When a substrate-free HfO2 film with a thickness of 8 cation layers, cut parallel to the (011) plane of the polar Pca21 crystal (polar axis c, with 1 × (O replaced by NH) on each face per 37 Å² cell) is calculated with HSE06 on r2SCAN+rVV10 geometries (remark: this method missed its lab check; it may have no barrier to the lower form; sensitive to the arrangement of H; only metastable; the k-mesh can miss a band edge), the depth of the bulk valence band maximum below the vacuum level of the positive polar face is 6.19 eV and the IE from the bulk valence band edge (P⁻ face) is 7.56 eV. When a substrate-free ZrO2 film with a thickness of 5 cation layers, cut parallel to the (111) plane of the polar Pca21 crystal (polar axis c, with 1 NH3 taken up on each face per 46 Å² cell) is calculated with one-shot HSE06 on r2SCAN+rVV10 orbitals and geometries (remark: not checked against measurements; sensitive to the arrangement of H; the k-mesh can miss a band edge), the ionisation potential at the positive polar surface is 5.15 eV, the IE of the P⁻ face is 6.57 eV, the EA (positive polar face) is 0.99 eV, the electron affinity (negative polarization face) is 2.40 eV and the calculated band gap (counting any surface states) is 4.16 eV. We ran one-shot HSE06 on r2SCAN+rVV10 orbitals and geometries on an M-phase (P21/c) Hf0.5Zr0.5O2 (011) film with 8 layers of metal ions and vacuum on both sides (Hf and Zr in alternate planes, with 4 H2O taken up on each face per 38 Å² cell) (remark: not checked against measurements; some molecules are loosely bound and turn easily; sensitive to the arrangement of H; the k-mesh can miss a band edge) and found that its IP (surface with the higher vacuum level) is 6.07 eV, its ionization energy of the surface with the lower vacuum level is 6.02 eV, its electron affinity (EA) at the higher-vacuum-level face is 0.62 eV, its χ (surface with lower E_vac) is 0.56 eV and its calculated band gap (counting any surface states) is 5.45 eV. When a free-standing (-201) film of 6 cation layers cut from β (C2/m) Ga2O3 (indexed on a 12.2 × 3.0 × 5.8 Å cell, 2×1 cell, with 1 × (O replaced by 2 F) on each face per 45 Å² cell) is calculated with one-shot HSE06 on r2SCAN+rVV10 orbitals and geometries (remark: not checked against measurements; the k-mesh can miss a band edge), the mean ionization potential (IP) of the top and bottom surfaces is 10.17 eV, the electron affinity χ (two-surface average) is 5.99 eV and the calculated band gap (counting any surface states) is 4.17 eV. We ran one-shot HSE06 on r2SCAN+rVV10 orbitals and geometries on a freestanding TiO2 thin film with (110) surfaces and 3 cation layers derived from the orthorhombic α-PbO2-type structure (Pbcn) (indexed on a 4.5 × 5.5 × 4.9 Å cell, bare) (remark: this method missed its lab check; the k-mesh can miss a band edge) and found that its ionisation potential from the bulk valence band maximum averaged over the two faces is 8.17 eV. We ran r2SCAN+rVV10 on a free-standing (0001) film of 10 cation layers cut from layered hexagonal (P63/mmc) ZnO (indexed on a 3.4 × 3.4 × 4.4 Å cell, bare) (remark: not checked against measurements; the k-mesh can miss a band edge) and found that its mean ionization potential (IP) of the top and bottom surfaces is 5.76 eV, its electron affinity χ (two-surface average) is 4.20 eV and its calculated band gap (counting any surface states) is 1.57 eV. We ran one-shot HSE06 on r2SCAN+rVV10 orbitals and geometries on free-standing SnO2 in the rutile structure (P42/mnm, (100) slab, thickness = 8 cation layers) (bare) (remark: not checked against measurements; the k-mesh can miss a band edge) and found that its mean ionization potential (IP) of the top and bottom surfaces is 9.23 eV.